Computed values

formula & system & method & remark & binding energy Eb of the yttrium 3d5/2 level with respect to the vacuum level of the surface without adsorbates (calibrated to one measured line) [eV] \\
\hline
fluorinated (111) face of bixbyite-structured Y₂O₃ carrying 3.1 bridging fluorine atoms per square nanometer & surface Y atom (bonded to 5 O and F, and to O of the adsorbate; 1.2 Å below the adsorbate-free surface's top heavy atom) beside reacted MoO2Cl2 (split into ClMoO2 (on O and Y) and Cl (on Y)), surface coverage 0.52 nm⁻² & PBEsol ΔSCF on r²SCAN+rVV10 geometries & its lab check passed, but had no case like this; its calibration, in a metal, may not carry over; other products may be lower; less sure for a transition metal in a compound & 161.51 \\